rev-vdW-DF2//r2SCAN+rVV10 run on bare ruthenium(0001), full inhibitor layer of FC6H4NH2 (bound by FC6H4NH2 → C6H5NF* + ½ H2), 1.57 nm² cell, 2.5 molecules per nm² (remark: r2SCAN+rVV10 missed its lab check on layers' densities and losses) finished: reaction energy per molecule, averaged over the layer = -1.83 eV, ΔE_rxn for re-adsorbing the most weakly bound molecule = -0.76 eV
HSE06-D3(BJ)//r2SCAN+rVV10 run on amorphous HfO2 with 6.7 OH per nm², full inhibitor layer of hexafluoroacetylacetone (enol) (bound by Hhfac + OH* → C5HO2F6* + H2O), 1.19 nm² cell, 2.5 molecules per nm² (remark: r2SCAN+rVV10 missed its lab check on layers' densities and losses; one patch of a glass that a learned potential made) finished: reaction energy per molecule, averaged over the layer = -0.70 eV, ΔE_rxn for re-adsorbing the most weakly bound molecule = -0.62 eV
RPBE//r2SCAN+rVV10 run on bare copper(111), full inhibitor layer of aniline (bound by aniline → C6H6N* + ½ H2), 1.48 nm² cell, 5.4 molecules per nm² (remark: r2SCAN+rVV10 missed its lab check on layers' densities and losses; the full layer is unfavourable at 200 °C and 100 Pa) finished: reaction energy per molecule, averaged over the layer = 1.56 eV, ΔE_rxn for re-adsorbing the most weakly bound molecule = 2.85 eV
ωB97M-V//r2SCAN+rVV10 run on non-crystalline SiO₂ with 4.1 surface OH groups per square nanometer, full inhibitor layer of (dimethylamino)trimethylsilane (bound by SiMe3(NMe2) + H* → SiC3H9* + C2H7N), 1.45 nm² cell, 2.8 molecules per nm² (remark: r2SCAN+rVV10 missed its lab check on layers' densities and losses; one patch of a glass that a learned potential made; the slab has a lower form) finished: reaction energy per molecule, averaged over the layer = -0.93 eV, ΔE_rxn for re-adsorbing the most weakly bound molecule = -0.72 eV